OH-bearing amorphous Al₂O₃, rearranged, recoil ejection of Al from the surface, Al recoil perpendicular to and away from the surface, site 3.04 Å below the outermost atom, 4 Al–O surface bonds, cell area 1.11 nm², 0 K
functional: r²SCAN molecular dynamics
remark: not checked against measurements; it probably comes clear as an ion, and the cost of making it neutral is counted; a learned potential made the glass; from the kinematics of one elastic head-on hit from behind, so not a sputtering threshold
E_min for He ions to deliver the threshold recoil: 45.0 eV
E_min for Ne ions to deliver the threshold recoil: 20.7 eV
E_min for Ar ions to deliver the threshold recoil: 21.0 eV
E_min for Kr ions to deliver the threshold recoil: 27.5 eV
E_min for Xe ions to deliver the threshold recoil: 35.8 eV
electron beam energy at the knock-on threshold: 207 keV

p(2×2)-reconstructed Ge(100) slab (initially adsorbate-free, tilted dimers) with HBr added at an areal density of 3.1 nm⁻², recoil ejection of Br from the surface, outermost Br atom with 1 Br-Ge bond to the surface, recoil along the outward surface normal, 1.28 nm² cell, 0 K
functional: r²SCAN molecular dynamics
remark: this method missed its lab check on differences between elements' cohesive energies; from the kinematics of one elastic head-on hit from behind, so not a sputtering threshold
E_min for He ions to deliver the threshold recoil: 21.1 eV
E_min for Ne ions to deliver the threshold recoil: 5.95 eV
E_min for Ar ions to deliver the threshold recoil: 4.31 eV
E_min for Kr ions to deliver the threshold recoil: 3.83 eV
E_min for Xe ions to deliver the threshold recoil: 4.07 eV
electron beam energy at the knock-on threshold: 124 keV

Si(111), with one Cl on each top Si atom, then modified (Cl replaced by F: 0.9 per nm²), recoil ejection of F from the surface, kick along the outward normal to the F atom, which has 1 F-Si bond to the surface and lies 0.46 Å below the highest atom, 1.15 nm² cell at 0 K
functional: r²SCAN molecular dynamics
remark: this method missed its lab check on differences between elements' cohesive energies; from the kinematics of one elastic head-on hit from behind, so not a sputtering threshold
E_min for He ions to deliver the threshold recoil: 11.5 eV
E_min for Ne ions to deliver the threshold recoil: 6.61 eV
E_min for Ar ions to deliver the threshold recoil: 7.56 eV
E_min for Kr ions to deliver the threshold recoil: 11.0 eV
E_min for Xe ions to deliver the threshold recoil: 15.0 eV
electron beam energy at the knock-on threshold: 54.3 keV